DFT results

Compound; System; Method; Remark; Result
(2×1) Si(100) with H on every dimer atom, one each; etch step (*Si)2(*SiH)SiCl + Cl2(g) → (*Si)2SiCl2 + *SiHCl (Cl2 breaking the Si-Si dimer bond), surface unit cell of 1.18 nm²; HSE06-D3(BJ)//r²SCAN+rVV10 with a CCSD(T) cluster correction; "r2SCAN+rVV10 missed its lab check on barriers; a lower path may exist"; "activation energy from the adsorbed state 0.80 eV; transition-state energy relative to the separated reactants 0.51 eV; activation barrier in the reverse direction 3.96 eV; effective activation energy E_a,eff (largest uphill climb from any state to a later one) 0.80 eV"
α-cristobalite SiO2(101) with 4.9 single silanols per nm²; "reaction O-WCl4* + SiH4 → O-WHCl3* + SiH3Cl (ligand swap with a co-reactant; following O-H* + WCl5 → O-WCl4* + HCl; the grafted W is bonded to one O and one OH of the surface), 1.63 nm² cell"; rev-vdW-DF2//r²SCAN+rVV10; not checked against measurements; "activation energy from the adsorbed state 0.84 eV; transition-state energy relative to the separated reactants 0.56 eV; activation energy of the reverse reaction starting from the adsorbed products 0.60 eV; energetic span of the reaction path, desorption included (largest rise from any state to a later one) 0.84 eV"